formula & symmetry & theory & result \\
\hline
Cs$_{2}$NpO$_{2}$Se$_{2}$ & No. 12 & r2SCAN+rVV10 shifted to the HSE06 gap & direct absorption at 589 nm 9.6 per μm \\
Ag$_{2}$CrF$_{7}$ & No. 15 & r2SCAN+U shifted to the HSE06 gap & direct absorption at 589 nm 6.9 per μm \\
RbKHgO & No. 44 & r2SCAN+rVV10 shifted to the HSE06 gap & direct absorption at 589 nm 25 per μm \\
WMoSe$_{2}$S$_{2}$ & No. 164 & r2SCAN+rVV10 shifted to the HSE06 gap & direct absorption at 589 nm 8.5 per μm; efficiency of an ideal solar cell 0.5 μm thick by direct absorption 13.7 % \\